Relaxed structures from a DFT study of these cases:
- Sn on Ga's site with added F near the interface of amorphous HfO2 on amorphous InGaZnO4
- Sn on Ga's site near the interface of amorphous HfO2 on amorphous InGaZnO4

They can include metastable forms and reference structures, such as a clean host or a free molecule. Learned potentials proposed many of the starting structures, and made any amorphous part.

A periodic cell (FGa19Hf40In20O160SnZn20), relaxed in r2SCAN:
261
Lattice="11 0 0 0 11 0 0 0 26.3517" pbc="T T T"
O 7.88 1.044 0.063
O 6.048 8.396 0.106
In 1.736 9.308 0.22
O 4.38 5.702 0.446
O 5.202 0.079 0.464
Ga 0.866 4.34 0.714
O 3.437 8.255 0.68
In 9.543 2.151 0.885
O 10.381 5.595 0.881
Zn 5.247 2.017 0.99
O 0.219 7.958 1.119
O 7.631 9.764 1.537
Zn 6.986 7.489 1.573
O 7.185 5.418 1.676
In 4.854 9.549 1.806
In 9.705 9.56 1.843
O 0.757 10.285 1.842
In 1.889 1.034 1.884
Zn 7.275 0.589 2.05
O 0.764 2.837 1.978
O 1.841 5.36 1.991
O 3.665 2.14 2.176
Ga 8.997 5.503 2.22
In 3.642 6.588 2.216
O 8.792 7.445 2.289
O 6.631 2.406 2.361
Ga 0.655 6.768 2.469
O 9.273 0.841 2.626
O 9.232 3.656 2.623
O 5.373 7.731 2.776
O 3.217 10.434 2.818
Zn 2.943 3.758 2.865
Zn 6.198 4.197 2.866
O 1.988 7.816 3.141
O 4.517 4.84 3.446
O 5.853 10.844 3.374
O 10.464 5.925 3.637
Ga 1.635 9.611 3.556
Zn 4.246 0.931 3.684
Zn 8.165 2.437 3.832
In 0.108 3.844 3.775
O 10.339 9.279 3.914
O 1.245 0.609 4.073
O 7.686 5.962 4.512
In 9.13 7.592 4.494
In 10.209 0.367 4.559
O 1.997 3.963 4.566
In 5.806 7.155 4.732
Ga 6.861 10.357 4.797
O 3.687 6.771 4.904
O 6.798 3.237 5.027
O 7.302 8.63 4.981
O 10.175 2.61 5.146
O 8.184 0.653 5.195
O 3.755 1.738 5.361
O 2.086 9.415 5.425
In 3.668 4.754 5.516
Ga 7.285 4.782 5.868
Zn 5.452 2.142 6.026
In 2.042 0.627 6.056
Ga 3.002 7.956 6.076
O 5.986 0.073 6.274
O 5.659 5.572 6.29
O 9.912 7.511 6.46
O 10.984 10.742 6.453
O 4.769 8.421 6.661
Zn 0.408 8.786 6.687
Ga 10.615 3.018 6.889
Ga 7.752 0.949 7.046
O 0.095 4.732 7.3
O 1.823 7.373 7.341
O 8.354 4.849 7.372
Ga 4.895 10.1 7.38
O 3.299 4.44 7.532
Ga 9.786 6.046 7.514
O 0.999 1.918 7.557
O 9.182 2.143 7.734
O 6.465 2.204 7.688
Zn 5.617 6.936 7.686
O 3.197 10.752 7.669
Zn 1.748 5.549 8.023
O 8.491 10.55 7.994
In 10.422 0.361 8.399
O 7.236 7.195 8.681
O 0.634 9.486 8.726
In 7.801 3.434 8.926
O 5.837 10.323 8.935
Zn 2.025 2.297 9.099
Ga 4.204 4.523 9.224
O 4.543 6.414 9.178
In 7.691 9.102 9.186
Ga 2.377 10.019 9.188
Zn 5.456 1.409 9.332
O 10.344 6.546 9.255
O 3.923 2.684 9.526
Ga 10.98 8.215 9.9
O 3.646 8.879 9.875
O 6.11 4.465 9.987
O 2.414 5.346 10.027
O 2.056 0.482 10.18
O 10.026 0.909 10.33
O 7.074 1.957 10.282
Ga 3.209 7.079 10.415
O 9.388 8.904 10.472
O 9.06 3.907 10.57
In 6.352 6.564 10.576
Ga 9.689 5.623 10.74
Ga 5.05 9.814 10.675
O 1.374 2.754 10.91
O 1.465 7.844 10.941
O 6.509 8.762 11.037
O 4.852 0.552 11.061
In 8.252 0.668 11.323
Zn 0.587 0.723 11.476
In 3.343 1.861 11.529
Ga 1.723 4.401 11.624
O 8.251 6.406 11.565
Zn 6.667 3.348 11.713
O 4.533 6.768 11.78
O 0.051 5.217 11.903
O 3.516 3.976 12.129
In 9.742 3.237 12.52
In 8.825 8.371 12.463
O 0.319 10.048 12.499
F 3.299 9.313 12.67
O 7.838 2.135 12.869
Ga 4.401 5.348 12.928
Sn 1.382 8.47 12.925
O 8.383 10.403 12.88
O 10.778 1.601 13.142
O 6.156 4.593 13.125
O 2.716 1.111 13.339
O 10.597 7.499 13.316
O 2.213 6.668 13.471
O 5.718 10.718 13.547
O 1.207 3.909 13.626
Zn 7.739 5.817 13.716
Zn 6.017 8.865 13.74
O 7.41 7.679 13.774
Zn 10.16 10.796 13.864
O 9.402 4.67 13.976
Zn 3.849 10.702 14.139
Hf 0.321 5.717 14.151
Hf 1.404 2.093 14.5
Hf 7.146 0.838 14.567
O 4.33 5.568 14.781
O 1.808 8.759 14.907
O 5.533 2.245 15.096
O 4.798 8.402 15.266
O 8.797 10.89 15.325
Hf 5.709 4.229 15.399
Hf 3.116 7.201 15.394
O 0.552 0.3 15.467
O 8.309 2.422 15.682
O 7.351 5.255 15.666
O 1.706 5.717 15.843
O 2.786 2.626 15.913
O 10.978 2.779 15.9
O 10.242 6.02 15.884
O 3.328 10.819 16.026
O 6.107 10.944 16.124
Hf 9.177 4.255 16.168
Hf 9.828 1.163 16.495
Hf 4.494 1.317 16.642
Hf 1.276 9.789 16.708
O 7.508 8.051 16.948
Hf 5.849 9.086 16.91
O 2.429 7.894 17.219
O 10.806 8.285 17.158
O 5.391 4.274 17.328
Hf 0.596 6.432 17.433
Hf 1.734 3.365 17.535
O 10.879 4.357 17.636
O 10.409 10.64 17.791
O 8.304 4.65 17.943
O 5.042 7.419 17.884
Hf 6.753 6.121 18.129
O 5.832 1.532 18.158
Hf 9.038 8.777 18.155
O 9.289 2.012 18.271
O 3.446 2.318 18.329
O 2.238 10.333 18.346
O 2.098 5.168 18.574
O 5.066 9.94 18.645
O 7.916 10.399 18.59
O 0.992 2.032 18.751
Hf 3.493 8.539 19.049
Hf 5.213 3.271 19.195
O 8.096 7.2 19.208
Hf 9.808 3.803 19.286
O 10.574 6.149 19.308
Hf 9.647 0.466 19.619
Hf 2.529 0.87 19.732
O 5.814 5.334 19.685
O 1.635 7.806 19.736
Hf 6.29 0.292 19.808
O 9.961 8.94 19.987
O 6.822 2.558 20.234
O 4.532 1.297 20.441
Hf 1.36 5.791 20.384
O 8.605 4.804 20.512
O 0.473 0.194 20.624
O 2.944 9.955 20.648
O 9.659 2.241 20.743
O 0.386 4.07 20.746
O 4.248 7.628 20.679
O 4.13 3.866 20.809
O 8.11 0.19 20.941
Hf 9.244 6.699 20.9
Hf 0.754 9.151 21.08
O 2.243 2.026 21.432
O 5.978 9.942 21.5
Hf 4.654 5.748 21.591
Hf 7.561 3.587 21.776
O 0.131 7.024 21.773
Hf 0.342 2.267 21.875
O 7.908 7.828 21.877
O 2.535 5.948 21.993
Hf 4.116 2.359 22.336
O 6.489 5.232 22.278
Hf 4.158 9.237 22.276
Hf 7.892 9.783 22.399
O 2.063 8.693 22.629
O 10.08 9.551 22.581
O 4.005 0.235 22.86
O 6.162 2.458 22.91
O 8.916 5.585 22.858
O 5.072 7.399 23.111
O 4.139 4.309 23.223
O 8.745 2.864 23.266
O 0.588 0.826 23.453
O 0.412 3.413 23.53
Hf 1.517 6.961 23.457
Hf 7.237 6.724 23.568
O 8.514 0.113 24.02
O 7.258 8.762 24.125
O 3.266 2.137 24.32
Hf 9.687 4.416 24.355
Hf 10.397 10.42 24.381
O 3.947 9.272 24.53
O 6.121 0.303 24.56
Hf 7.321 1.982 24.57
O 0.078 6.02 24.602
O 2.933 6.34 24.72
Hf 4.125 0.249 24.875
O 5.882 5.836 24.888
O 0.6 8.626 24.89
Hf 1.198 2.067 24.996
Hf 3.993 4.341 25.185
O 8.48 6.355 25.261
Hf 4.567 7.41 25.317
O 8.23 3.6 25.609
O 5.567 3.068 25.742
Hf 7.262 10.019 25.788
O 10.801 0.802 25.931
O 10.737 3.335 25.926
Hf 10.146 7.273 25.871
O 9.298 9.255 25.915
O 2.25 3.69 26.016
O 2.38 0.38 26.111
Zn 6.832 4.808 26.236

A periodic cell (FGa19Hf40In20O160SnZn20), relaxed in r2SCAN:
261
Lattice="11 0 0 0 11 0 0 0 26.3517" pbc="T T T"
O 7.89 1.033 0.037
O 6.067 8.397 0.084
In 1.73 9.328 0.227
O 4.376 5.719 0.444
O 5.187 0.089 0.46
Ga 0.874 4.357 0.721
O 3.438 8.274 0.677
In 9.522 2.179 0.888
O 10.378 5.612 0.882
Zn 5.235 2.028 0.999
O 0.213 7.98 1.113
O 7.625 9.778 1.525
Zn 6.986 7.51 1.586
O 7.182 5.435 1.692
In 4.838 9.576 1.817
In 9.698 9.589 1.847
O 0.746 10.309 1.836
In 1.881 1.052 1.916
Zn 7.271 0.603 2.045
O 0.775 2.865 1.992
O 1.843 5.389 1.982
O 3.666 2.15 2.195
Ga 8.995 5.523 2.23
In 3.639 6.607 2.227
O 6.661 2.437 2.313
O 8.796 7.471 2.288
Ga 0.647 6.786 2.466
O 9.27 0.849 2.618
O 9.232 3.671 2.635
O 5.369 7.76 2.772
O 3.197 10.446 2.833
Zn 2.934 3.774 2.871
Zn 6.194 4.205 2.899
O 1.976 7.841 3.132
O 4.5 4.869 3.437
O 5.84 10.88 3.361
O 10.457 5.944 3.636
Ga 1.601 9.627 3.572
Zn 4.216 0.933 3.72
Zn 8.15 2.455 3.841
In 0.098 3.861 3.795
O 10.344 9.305 3.913
O 1.224 0.629 4.089
O 7.674 6.005 4.517
In 9.129 7.621 4.502
In 10.189 0.39 4.582
O 1.991 4.003 4.567
In 5.798 7.21 4.744
Ga 6.84 10.401 4.798
O 3.676 6.817 4.902
O 6.742 3.284 4.983
O 7.303 8.677 4.958
O 8.16 0.707 5.189
O 10.16 2.634 5.167
O 3.714 1.742 5.385
O 2.058 9.438 5.434
In 3.659 4.8 5.516
Ga 7.256 4.81 5.856
Zn 5.408 2.177 6.049
In 2.008 0.633 6.098
Ga 2.995 7.997 6.09
O 5.945 0.118 6.252
O 5.636 5.607 6.278
O 9.916 7.527 6.46
O 10.957 10.762 6.477
O 4.758 8.475 6.653
Zn 0.4 8.813 6.723
Ga 10.592 3.041 6.917
Ga 7.712 0.979 7.056
O 0.075 4.76 7.309
O 8.332 4.857 7.35
O 1.821 7.406 7.359
Ga 4.871 10.154 7.408
O 3.292 4.453 7.529
Ga 9.748 6.065 7.516
O 0.964 1.934 7.592
O 6.449 2.251 7.677
Zn 5.576 6.971 7.678
O 3.142 10.727 7.711
O 9.168 2.164 7.77
Zn 1.74 5.57 8.008
O 8.466 10.574 7.966
In 10.376 0.379 8.439
O 7.205 7.251 8.636
O 0.615 9.526 8.773
In 7.756 3.461 8.914
O 5.787 10.434 8.933
Zn 1.966 2.321 9.152
Ga 4.205 4.527 9.216
O 4.489 6.452 9.157
In 7.528 9.197 9.168
O 10.254 6.553 9.265
Ga 2.389 10.029 9.279
Zn 5.42 1.348 9.429
O 3.888 2.675 9.546
O 6.088 4.518 9.95
Ga 10.852 8.241 9.865
O 2.391 5.379 10.011
O 3.619 8.928 10.088
O 1.968 0.516 10.219
O 7.047 2.006 10.306
O 9.961 0.877 10.415
Ga 3.17 7.109 10.418
O 9.254 8.94 10.421
In 6.333 6.623 10.527
O 8.98 3.938 10.607
Ga 9.632 5.654 10.78
O 1.289 2.798 10.941
O 1.303 7.799 10.935
O 6.514 8.772 11.024
O 4.89 0.577 11.218
Ga 4.923 9.744 11.269
In 8.161 0.678 11.38
Zn 0.502 0.427 11.529
In 3.296 1.842 11.56
Ga 1.737 4.446 11.573
O 8.203 6.442 11.606
Zn 6.813 3.426 11.706
O 4.513 6.742 11.759
O 0.03 5.181 11.891
O 3.496 3.969 12.101
F 2.181 9.969 12.339
In 9.964 3.174 12.409
In 8.685 8.529 12.455
O 10.637 9.779 12.548
O 7.979 2.203 12.901
Ga 4.455 5.295 12.857
Sn 1.087 8.38 12.9
O 4.587 9.434 13.049
O 7.793 10.531 13.02
O 6.195 4.594 13.12
O 10.889 1.471 13.15
O 2.116 6.676 13.434
O 10.436 7.332 13.388
O 2.88 1.201 13.479
O 1.206 3.857 13.61
Zn 7.869 5.804 13.668
O 7.516 7.674 13.898
Zn 5.879 8.457 13.92
O 9.465 4.544 13.977
Zn 10.194 10.804 14.049
Hf 0.298 5.64 14.164
Zn 3.416 10.407 14.166
Hf 1.461 2.098 14.516
Hf 7.328 0.977 14.614
O 4.311 5.573 14.703
O 1.858 8.837 14.79
O 5.61 2.275 15.084
Hf 3.088 7.184 15.318
Hf 5.694 4.261 15.38
O 8.845 10.884 15.408
O 0.58 0.28 15.511
O 7.396 5.169 15.605
O 4.812 8.236 15.557
O 8.381 2.36 15.726
O 1.716 5.698 15.838
O 6.008 10.839 15.758
O 2.85 2.651 15.931
O 10.251 5.97 15.924
O 0.05 2.772 15.954
O 3.222 10.799 16.078
Hf 9.194 4.254 16.178
Hf 9.91 1.165 16.58
Hf 4.491 1.264 16.551
Hf 1.303 9.741 16.728
O 7.552 7.834 16.939
Hf 6.013 9.127 17.039
O 10.817 8.244 17.129
O 2.441 7.867 17.18
O 5.42 4.356 17.332
Hf 0.624 6.404 17.448
Hf 1.747 3.325 17.551
O 10.894 4.324 17.698
O 10.339 10.582 17.802
O 5.861 1.53 18.035
O 8.316 4.607 17.96
O 5.184 7.521 18.1
Hf 9.028 8.685 18.135
Hf 6.782 6.114 18.161
O 9.28 1.933 18.335
O 3.461 2.286 18.323
O 7.564 10.102 18.318
O 2.139 10.263 18.41
O 2.125 5.139 18.578
O 4.913 10.072 18.555
O 0.983 1.927 18.702
Hf 3.533 8.523 19.05
Hf 5.231 3.262 19.161
Hf 9.803 3.73 19.306
O 10.598 6.18 19.328
O 8.149 7.168 19.267
Hf 6.292 0.285 19.716
Hf 9.838 0.39 19.677
Hf 2.587 0.827 19.724
O 5.846 5.301 19.728
O 1.674 7.774 19.724
O 10.001 9.088 19.93
O 6.843 2.523 20.186
O 4.576 1.284 20.408
Hf 1.381 5.771 20.381
O 8.64 4.746 20.547
O 8.144 0.072 20.722
O 0.595 0.185 20.688
O 0.4 4.05 20.724
O 4.256 7.619 20.713
O 2.998 9.93 20.65
O 9.733 2.162 20.789
O 4.169 3.845 20.8
Hf 9.266 6.634 20.952
Hf 0.817 9.119 21.069
O 2.288 2.035 21.386
O 6.002 9.957 21.458
Hf 4.67 5.734 21.597
Hf 7.51 3.57 21.767
O 0.156 7.046 21.767
Hf 0.406 2.27 21.9
O 7.939 7.829 21.866
O 2.54 5.927 21.998
Hf 4.131 2.347 22.333
O 6.511 5.235 22.299
Hf 4.199 9.23 22.282
Hf 7.917 9.786 22.342
O 10.1 9.58 22.545
O 2.098 8.684 22.627
O 4.023 0.234 22.851
O 6.16 2.426 22.89
O 8.95 5.633 22.873
O 5.106 7.403 23.124
O 4.159 4.3 23.219
O 8.706 2.919 23.268
O 0.625 0.834 23.464
O 0.41 3.423 23.541
Hf 1.531 6.96 23.466
Hf 7.246 6.747 23.582
O 8.52 0.149 23.948
O 7.285 8.791 24.086
O 3.267 2.137 24.308
Hf 9.689 4.426 24.371
Hf 10.391 10.439 24.362
O 3.961 9.274 24.529
O 6.121 0.31 24.562
Hf 7.316 1.989 24.581
O 0.087 6.031 24.609
O 2.949 6.333 24.709
Hf 4.123 0.252 24.876
O 5.895 5.835 24.898
O 0.604 8.64 24.88
Hf 1.206 2.068 25.023
Hf 4.004 4.348 25.186
O 8.482 6.359 25.269
Hf 4.574 7.412 25.334
O 8.246 3.595 25.641
O 5.574 3.066 25.733
Hf 7.261 10.021 25.776
O 10.783 0.815 25.916
O 10.747 3.349 25.936
Hf 10.149 7.293 25.869
O 9.295 9.273 25.889
O 2.262 3.697 26.021
O 2.377 0.401 26.115
Zn 6.844 4.816 26.255

A periodic cell (FGa19Hf40In20O160SnZn20, charge +1, net moment 1 μB), relaxed in r2SCAN:
261
Lattice="11 0 0 0 11 0 0 0 26.3517" pbc="T T T"
O 7.882 1.029 0.041
O 6.054 8.394 0.08
In 1.725 9.319 0.214
O 4.37 5.707 0.44
O 5.186 0.084 0.463
Ga 0.863 4.346 0.717
O 3.431 8.266 0.673
In 9.525 2.162 0.882
O 10.374 5.602 0.874
Zn 5.232 2.023 0.988
O 0.213 7.968 1.109
O 7.623 9.764 1.522
Zn 6.984 7.502 1.569
O 7.181 5.429 1.673
In 4.842 9.559 1.808
In 9.698 9.573 1.837
O 0.75 10.294 1.837
In 1.886 1.042 1.896
Zn 7.262 0.588 2.036
O 0.765 2.846 1.982
O 1.835 5.368 1.99
O 3.663 2.148 2.184
Ga 8.992 5.511 2.219
In 3.633 6.596 2.211
O 6.636 2.417 2.336
O 8.792 7.457 2.28
Ga 0.648 6.778 2.463
O 9.26 0.848 2.617
O 9.229 3.663 2.626
O 5.366 7.74 2.765
O 3.21 10.438 2.827
Zn 2.938 3.768 2.872
Zn 6.187 4.203 2.857
O 1.984 7.822 3.136
O 4.511 4.858 3.445
O 5.85 10.855 3.373
O 10.458 5.936 3.632
Ga 1.622 9.613 3.558
Zn 4.24 0.936 3.691
Zn 8.149 2.445 3.816
In 0.106 3.857 3.777
O 10.336 9.293 3.908
O 1.239 0.612 4.073
O 7.681 5.978 4.502
In 9.125 7.606 4.487
In 10.2 0.384 4.551
O 1.996 3.977 4.575
In 5.801 7.165 4.722
Ga 6.855 10.37 4.801
O 3.684 6.787 4.921
O 6.789 3.249 5.016
O 7.295 8.642 4.98
O 8.178 0.671 5.191
O 10.195 2.617 5.155
O 3.749 1.74 5.367
O 2.063 9.414 5.434
In 3.669 4.766 5.521
Ga 7.283 4.795 5.854
Zn 5.44 2.164 6.031
In 2.029 0.64 6.055
Ga 2.999 7.97 6.095
O 5.986 0.091 6.283
O 5.657 5.581 6.286
O 9.921 7.526 6.45
O 10.966 10.759 6.449
O 4.761 8.449 6.676
Zn 0.407 8.803 6.674
Ga 10.635 3.029 6.895
Ga 7.746 0.982 7.036
O 0.105 4.744 7.316
O 8.356 4.875 7.358
O 1.832 7.385 7.374
Ga 4.879 10.133 7.382
O 3.308 4.41 7.543
Ga 9.797 6.061 7.502
O 1.006 1.92 7.587
O 6.463 2.234 7.685
O 9.185 2.166 7.73
Zn 5.604 6.948 7.675
O 3.175 10.765 7.67
Zn 1.768 5.547 8.02
O 8.464 10.595 8.022
In 10.412 0.383 8.388
O 7.22 7.222 8.671
O 0.627 9.52 8.73
In 7.802 3.462 8.901
O 5.785 10.39 8.961
Zn 2.055 2.265 9.127
Ga 4.219 4.51 9.224
O 4.532 6.411 9.165
In 7.665 9.128 9.177
Ga 2.375 10.014 9.187
O 10.321 6.577 9.251
Zn 5.483 1.404 9.372
O 3.955 2.656 9.57
Ga 10.96 8.242 9.887
O 3.649 8.879 9.879
O 6.112 4.481 9.979
O 2.424 5.329 10.038
O 2.145 0.46 10.237
O 10.072 0.942 10.33
O 7.1 1.982 10.274
Ga 3.202 7.075 10.399
O 9.373 8.95 10.468
O 9.038 3.936 10.57
In 6.342 6.586 10.562
Ga 9.681 5.651 10.734
Ga 5.035 9.818 10.694
O 1.394 2.729 10.937
O 1.451 7.853 10.921
O 6.512 8.774 11.019
O 4.973 0.531 11.256
In 8.293 0.693 11.293
Zn 0.625 0.732 11.485
In 3.393 1.839 11.576
Ga 1.735 4.391 11.621
O 8.243 6.429 11.565
Zn 6.699 3.389 11.688
O 4.523 6.77 11.766
O 0.052 5.213 11.885
O 3.515 3.959 12.163
In 8.779 8.407 12.44
In 9.795 3.27 12.483
O 0.294 10.058 12.498
F 3.3 9.305 12.655
O 7.848 2.161 12.862
Ga 4.416 5.35 12.908
Sn 1.354 8.468 12.9
O 8.308 10.45 12.878
O 6.166 4.608 13.115
O 10.752 1.604 13.15
O 10.569 7.513 13.31
O 2.675 1.09 13.362
O 2.187 6.686 13.464
O 1.182 3.912 13.625
Zn 7.751 5.823 13.701
O 7.412 7.689 13.777
O 5.612 10.704 13.791
Zn 10.133 10.799 13.857
O 9.406 4.669 13.966
Zn 6.011 8.825 13.966
Hf 0.314 5.731 14.145
Zn 3.645 10.596 14.213
Hf 7.219 0.981 14.543
Hf 1.369 2.104 14.502
O 4.335 5.615 14.757
O 1.862 8.828 14.867
O 5.523 2.286 15.089
O 8.761 10.915 15.314
Hf 5.691 4.264 15.397
Hf 3.118 7.228 15.381
O 4.799 8.421 15.422
O 0.509 0.304 15.478
O 7.361 5.232 15.646
O 8.284 2.421 15.676
O 1.7 5.744 15.828
O 2.76 2.663 15.909
O 10.95 2.789 15.909
O 10.24 6.013 15.889
O 6.031 10.929 15.989
O 3.218 10.87 16.086
Hf 9.184 4.275 16.162
Hf 9.806 1.164 16.503
Hf 4.425 1.358 16.613
Hf 1.257 9.784 16.703
O 7.528 7.844 16.93
O 10.802 8.271 17.127
Hf 5.985 9.113 17.11
O 2.429 7.888 17.213
O 5.384 4.308 17.33
Hf 0.605 6.431 17.439
Hf 1.706 3.35 17.552
O 10.865 4.352 17.662
O 10.277 10.606 17.757
O 8.301 4.614 17.942
O 5.111 7.484 18.005
O 5.821 1.525 18.078
Hf 6.78 6.098 18.133
Hf 9.013 8.694 18.135
O 9.245 1.949 18.292
O 3.423 2.315 18.324
O 7.525 10.09 18.332
O 2.11 10.302 18.39
O 2.091 5.157 18.572
O 4.901 10.03 18.634
O 0.942 1.978 18.729
Hf 3.476 8.532 19.058
Hf 5.212 3.274 19.192
Hf 9.786 3.727 19.283
O 10.566 6.193 19.31
O 8.114 7.17 19.255
Hf 9.808 0.414 19.644
Hf 2.541 0.841 19.741
O 5.817 5.31 19.699
O 1.628 7.79 19.734
Hf 6.261 0.284 19.754
O 9.976 9.117 19.912
O 6.815 2.53 20.214
O 4.536 1.295 20.418
Hf 1.347 5.784 20.382
O 8.603 4.739 20.509
O 8.13 0.076 20.72
O 0.557 0.206 20.676
O 0.359 4.069 20.725
O 4.236 7.628 20.696
O 2.944 9.943 20.656
O 9.698 2.177 20.764
O 4.134 3.86 20.804
Hf 9.238 6.614 20.938
Hf 0.774 9.136 21.083
O 2.256 2.051 21.403
O 5.985 9.964 21.478
Hf 4.646 5.745 21.59
Hf 7.515 3.579 21.781
O 0.12 7.042 21.765
Hf 0.367 2.28 21.895
O 7.936 7.825 21.863
O 2.518 5.936 21.989
Hf 4.11 2.358 22.338
O 6.486 5.24 22.279
Hf 4.167 9.236 22.284
Hf 7.907 9.782 22.341
O 10.093 9.576 22.541
O 2.073 8.683 22.627
O 4.001 0.238 22.852
O 6.147 2.442 22.901
O 8.912 5.585 22.85
O 5.082 7.406 23.114
O 4.138 4.309 23.217
O 8.715 2.888 23.266
O 0.6 0.837 23.457
O 0.405 3.427 23.539
Hf 1.513 6.956 23.462
Hf 7.228 6.741 23.571
O 8.509 0.133 23.953
O 7.271 8.783 24.081
O 3.261 2.141 24.313
Hf 9.677 4.418 24.368
Hf 10.383 10.434 24.363
O 3.945 9.275 24.525
O 6.112 0.306 24.56
Hf 7.309 1.982 24.576
O 0.066 6.026 24.596
O 2.93 6.336 24.711
Hf 4.117 0.252 24.875
O 5.879 5.836 24.886
O 0.591 8.632 24.877
Hf 1.195 2.066 25.012
Hf 3.989 4.342 25.182
O 8.474 6.354 25.249
Hf 4.559 7.41 25.323
O 8.23 3.592 25.628
O 5.563 3.067 25.733
Hf 7.254 10.014 25.77
O 10.783 0.801 25.918
O 10.734 3.337 25.93
Hf 10.139 7.284 25.865
O 9.287 9.263 25.889
O 2.248 3.694 26.016
O 2.371 0.394 26.11
Zn 6.83 4.813 26.236
